FLaO$_3$Se (P2$_1$/m) by GGA-PBEsol (remark: without LO-TO splitting) -> highest-frequency Γ mode without LO–TO splitting 820 1/cm